[PBEsol on rescaled r2SCAN geometries] cubic TiN (space group Fm3̄m, No. 225), freestanding 5.08-nm-thick (100)-oriented thin film, number of atomic layers: 24, T: 300 K, transport axis: [001] (remark: not checked against measurements): ballistic conductance per width = 72.7 G₀/nm, ballistic conductance per cross-sectional area = 1.12 ×10¹⁵ S/m², ratio to the bulk's ballistic conductance per area = 0.985, ratio to the bulk's conductivity (at the same constant relaxation time) = 0.930
[r2SCAN-D4/SMD//B3LYP-D4] aqueous-phase Si–N bond breaking by H₃PO₄ in silicon nitride modeled by the Si(OH)₃-NH₂ cluster, with 6 extra explicit water molecules and 1 M etchant, via an associative route (remark: this method missed its lab check; the vibrations don't confirm a saddle): Gibbs energy of the first transition state relative to the separated reactants (Si-O forms, 25 °C) = -6.9 kJ/mol
[transition-state theory on r2SCAN+rVV10] α-SiO₂ (cristobalite) (101) functionalized with 4.9 NH₂ groups per nm², etch step (*O)2SiF2 + HCl(g) → (*O)SiClF2 + *OH (HCl breaking the Si-O back bond; once the site has reacted with 1 HF), 1.63 nm² slab model (remark: this method missed its lab check on barriers; a proton is already shared or passed in the adsorbed state; the surface is metastable, as it has a lower form): log10 of the rate constant of crossing the barrier in s⁻¹ (from the adsorbed state, 25 °C) = -14.9, log10 of the rate constant of crossing the barrier in s⁻¹ (from the adsorbed state, 250 °C) = -3.2, log10 of the rate constant of crossing the barrier in s⁻¹ (from the adsorbed state, 600 °C) = 3.0
[LAK on r2SCAN geometries] amorphous gallium zinc oxide with an atomic Ga:Zn ratio of 2:1, Zn atom (bonded to 4 O; 2.52 Å from the defect) at interstitial H (charge -1; as a hydroxyl; nearest metals Ga at 2.5 Å, Zn at 2.5 Å, Ga at 2.5 Å, Ga at 2.7 Å and Ga at 2.8 Å) (remark: such values missed their lab check; a learned potential made the glass; metals trap two of the electrons): quadrupole coupling C_Q of ⁶⁷Zn = -13.5 MHz
[PBEsol on r2SCAN geometries] TiN(001)/a-SiO₂/TiN(001) (+1.7 O/nm²), interstitial O (1.8 Å into the amorphous SiO2 from the electrode's outer plane; nearest its centre are O at 0.0 Å, Si at 1.6 Å and Ti at 1.8 Å) in a stack (remark: atoms' shifts narrowly missed their lab check; one small model of the interface): initial-state Si 2p binding-energy shift caused by the defect (one atom 1.6 Å from the defect's centre) = -0.40 eV, initial-state Ti 2p binding-energy shift caused by the defect (one atom 1.8 Å from the defect's centre) = 0.37 eV, initial-state O 1s binding-energy shift caused by the defect (one atom 2.5 Å from the defect's centre) = -0.51 eV, initial-state O 1s binding-energy shift caused by the defect (one atom 2.7 Å from the defect's centre) = 0.00 eV, initial-state N 1s binding-energy shift caused by the defect (one atom 2.7 Å from the defect's centre) = -0.07 eV, initial-state O 1s binding-energy shift caused by the defect (mean over 2 atoms 2.8 Å from the defect's centre) = 0.00 eV
[RPBE on r2SCAN geometries] WS₂, tungsten recoil atom, 2H polytype (6 S neighbours), 150-atom box at 0 K on the r2SCAN+rVV10 lattice, knock-on velocity parallel to [0.69 0.31 -1 -0.51], 31° from head-on at a bonded neighbour, clearing the S atom 2.1 Å ahead by 1.2 Å, single 17.2 eV knock-on run (remark: not checked against measurements): potential energy over the perfect crystal's (at the trajectory's highest frame) = 14.11 eV
[GGA-PBEsol] P21/c-Hf₀.₅Zr₀.₅O₂, film constrained in plane to the (101) net of the polar phase, biaxially strained by -1%, own lowest-energy orientation, alloy modeled by one Hf₁₆Zr₁₆O₆₄ SQS (remark: not checked against measurements; the monoclinic phase is strongly distorted): energy relative to the polar Pca21 film = 48.7 meV per formula unit
[HISS] bixbyite In₂O₃ (space group Ia3̄, No. 206), Na_In, 6-fold O-coordinated In site, mean distance 2.19 Å, total magnetic moment 1 μB for q = +1 and 0 μB for q = 0 (remark: the same atoms are lower as another defect; the carrier changes its orbital on the way; the host also self-traps holes; such barriers missed their lab check, and real ones can be far lower): Marcus capture barrier (hole capture at charge 0) = 0.01 eV
[r2SCAN + harmonic transition-state theory] regular N atom near the interface of Si₄O₅N₂ on Si(001), 0.1 Å into the amorphous Si4O5N2 from interface 2, total charge +1, reaction: H in a bond of the channel → H on the interface's N (remark: one path at one site in one model; the reactants have a lower arrangement; only H's modes are counted; no tunnelling; not checked against measurements): kinetic isotope effect on the forward rate, hydrogen over deuterium (at 125 °C) = 1.9, kinetic isotope effect on the forward rate, hydrogen over deuterium (at 400 °C) = 1.6
[GGA-PBEsol] Sn_3 supported on single-layer h-BN, minimum-energy configuration found, non-reacted with the surface (remark: the same calculation in r2SCAN+rVV10 missed its lab check; the program warned about an electronic state): binding energy per atom against free atoms (positive if bound) = 2.10 eV
[rev-vdW-DF2] SiH₂I₂* dissociation to SiHI₂* + H* on the (101̄2) face of Si-terminated TaSi₂ carrying 7.9 CH₃O per nm², lateral cell area: 1.53 nm² (remark: this method missed its lab check on clean surfaces' barriers; the surface itself rearranges; the layer rearranges into a lower form than its reference; an adsorbed state may be short-lived; it may split as it lands; the layer has a lower arrangement that the search missed; counts from the reactant's rearranged layer; the top may be too high, as its layer is in a higher form than the reactant's; the search may have missed a lower arrangement of the layer; may include a further rebuilding of the surface): activation barrier from the adsorbed reactant = 1.47 eV
[rev-vdW-DF2] CHCHC* dissociation into C₂H₂* and C* on Rh(100) (remark: not checked against measurements): reaction energy (each species adsorbed separately) = -1.18 eV
[ωB97M-V//ωB97X-D3(BJ)] gas-phase ligand exchange Rh(Me-amd)(CO)2 + Si2H6 → RhH(CO)2 + CH3NC(CH3)N(CH3)SiH2SiH3, Me-amd: N,N'-dimethylacetamidinate (remark: not checked against measurements; the saddle lies below the separated products): activation enthalpy at 298 K (from separated reactants, singlet path) = 37.3 kJ/mol
[r2SCAN+rVV10] amorphous SiO2 with one OH group to six Si (modelled as Si36O75H6), reaction Si-OH + CH3OH → Si-OCH3 + H2O of one molecule with one Si-OH bond, at one 1.61 Å bond picked as typical, with the attacked Si bonded to 4 O, and the leaving O to 1 H and 1 Si at an angle of 122° to the bond (remark: barely checked against measurements; the glass is a bond-switching model; probably about 0.2 eV too low, to judge by coupled cluster on molecules; the highest of 2 saddles): transition-state energy (relative to the free gas and the empty glass) = 1.02 eV, activation barrier (from the molecule's lowest state beside the bond) = 1.21 eV
[PBEsol on HSE06 geometries] heterostructure of Al₂O₃ on 4H-SiC with (0001) substrate orientation, interstitial H (charge -1; 2.9 Å into the amorphous Al2O3 from the interface at the Si face (0001) of 4H-SiC; nearest its centre are H at 0.0 Å, Al at 1.5 Å and Al at 1.9 Å) in a stack (remark: atoms' shifts narrowly missed their lab check; one small model of the interface; includes a wider rearrangement of the stack): initial-state O 1s binding-energy shift caused by the defect (one atom 3.6 Å from the defect's centre) = -0.38 eV
[r2SCAN on HSE06 geometries] MgO, N_O–V_O complex, charge 0, spin 1/2, about C2v symmetry, nucleus: O with 6 Mg at 2.09 to 2.14 Å, 2.09 Å from the atom with the most spin: quadrupole coupling eQVzz/h of ¹⁷O = -0.53 MHz, net spin on the atom (in its Voronoi cell) = 0.023 electrons
[r²SCAN] amorphous In-Zn oxide (In:Zn = 5:1), O atom (bonded to 3 In; 3.51 Å from the defect) at an O vacancy holding one H (charge -1; as H on metal; the missing O was bonded to 3 In; nearest metals In at 1.9 Å, In at 2.0 Å, In at 3.4 Å, In at 3.5 Å and Zn at 3.5 Å) (remark: not checked against measurements; a learned potential made the glass; it may ionize in a larger cell; metals trap two of the electrons, and in HSE06 such forms are almost never as stable as charge +1; without the cell's charged background, about 0.2 eV higher per unit of positive charge; with the core hole its sign may differ): initial-state O 1s binding-energy shift (relative to its element's mean in the defect-free film) = -0.06 eV, initial-state O 1s binding-energy shift (relative to the same atom without the defect) = -0.01 eV
[r2SCAN ΔSCF on r2SCAN+rVV10 geometries] wurtzite ZnO(101̄0) face after fluorination to 11.9 F atoms per nm², surface Zn atom (bonded to 3 F and O, and to Cl of the adsorbate; 1.4 Å below the adsorbate-free surface's top heavy atom) beside intact adsorbed HfCl4, surface concentration Γ = 0.75 nm⁻² (remark: its lab check passed, but had no case like this; the surface is metastable, as it has a lower form; at best metastable, as a reacted form is lower; a bond of the surface opens): core-level Zn 2p3/2 binding-energy shift (relative to the substrate's own line) = 0.48 eV, initial-state part of the Zn 2p3/2 shift (relative to the substrate's own line) = -0.30 eV, final-state (screening) part of the Zn 2p3/2 shift (relative to the substrate's own line) = 0.78 eV
[rev-vdW-DF2] aminated monoclinic HfO2(001), with 3.8 bridging NH2 and 3.8 bridging OH per nm², band of the Mo-N stretch of NH bonded to two Hf and Mo (mixed with the skeletal bend at Hf bonded to N and five O; one mode per cell) at the reacting site after the step N-H* + MoO2Cl2 → N-MoO2Cl* + HCl, 1.1 nm² cell (remark: such values missed their lab check in r2SCAN+rVV10; the product may have lower forms): harmonic wavenumber = 644 cm-1
[LAK with a full core hole on r2SCAN geometries] amorphous In-Zn oxide (In:Zn = 1:2), O atom (neighbours In at 2.09 Å (which has 5 O), In at 2.13 Å (6 O), In at 2.27 Å (6 O), Zn at 2.30 Å (5 O)), defect-free, quenched sample 2, 1 eV broadening, energy scale calibrated to ZnO's measured peak (remark: not checked against measurements; a learned potential made the glass): peak cross-section of the O K-edge absorption (1st of 3 peaks) = 1.12 Mb, peak cross-section of the O K-edge absorption (2nd of 3 peaks) = 0.64 Mb, peak cross-section of the O K-edge absorption (3rd of 3 peaks) = 0.59 Mb
[harmonic transition-state theory on rev-vdW-DF2] elementary step SiH(CH₃)₃* → SiH(CH₃)₂* + CH₃* on Mo(110) at an I precoverage of 5.3 nm⁻², lateral cell area: 1.12 nm² (remark: this method missed its lab check on clean surfaces' barriers; the barrier may be too high, as the path starts above the reactants' lowest state; the layer rearranges into a higher form than its reference, and a lower one may exist; only an estimate, as no saddle converged; may be too fast, as any rise to the separated fragments isn't counted): log10 of the forward rate constant in s⁻¹ (200 °C) = -1.7, log10 of the forward rate constant in s⁻¹ (300 °C) = 0.3, log10 of the forward rate constant in s⁻¹ (400 °C) = 1.6, log10 of the reaction probability per collision from the gas (300 °C, if the layer doesn't block it) = -13.0
[GGA-PBEsol] rutile TiO₂ supercell (16 formula units) with 2 Al and 1 Mo substituting for Ti atoms, energetically most favorable arrangement found, stress-free monoclinic cell (Cm) (remark: not checked against measurements): lowest zone-center optical phonon (48-atom cell, no LO-TO splitting) = 54 cm-1, highest zone-center optical phonon (48-atom cell, no LO-TO splitting) = 847 cm-1
[r2SCAN-D4/SMD//B3LYP-D4] NH₃-assisted hydrolysis of the Si–Ge bond in the SiGe cluster model Si(GeH₃)₂(OH)-GeH₃ in aqueous solution, direct mechanism with no adduct intermediate, 3 additional explicit waters, etchant concentration 1 mol/L (remark: this method missed its lab check; ωB97M-V's barriers for Ge and SiGe are far above those from measured etch rates): Gibbs energy barrier at 25 °C (largest rise from the reactants or any minimum reached first) = 44.4 kJ/mol, log10 of the Eyring rate per bond in s⁻¹ (25 °C, 1 mol/L of etchant) = 5.0
[RPBE] N diffusion along the Σ3 (111)[1-10] symmetric tilt grain boundary in bcc W (remark: the same calculation in r2SCAN missed its lab check): segregation energy from its most stable site in bulk W (negative if bound) = -2.96 eV